α-cristobalite SiO2(101) with 4.9 single silanols per nm², reaction Zn-O-H* + AlMe3 → Zn-O-AlMe2* + CH4 (next cycle's ligand exchange; following O-H* + ZnMe2 → O-ZnMe* + CH4 and then O-ZnMe* + H2O → O-Zn(OH)* + CH4; the grafted Zn is bonded to one O and one OH of the surface), 1.63 nm² cell / RPBE//r2SCAN+rVV10 (remark: not checked against measurements) / reactant adsorption energy (negative if bound): -1.08 eV / energy of reaction ΔE_r (reactants and products both separated): -1.55 eV / ΔE (separated reactants → adsorbed products, before desorption): -1.36 eV
clean Si(111)-2×2 with adatoms, reaction SnCl4(g) → SnCl3* + Cl* (dissociative adsorption; SnCl3 goes to the Si rest atom and Cl to the Si adatom) at an adatom and the nearest rest atom (bare Si and bare Si), 1.54 nm² surface cell / rev-vdW-DF2//r2SCAN+rVV10 (remark: not checked against measurements) / reactant adsorption energy (negative if bound): -1.60 eV / E_rxn of the product vs. separated reactants: -2.96 eV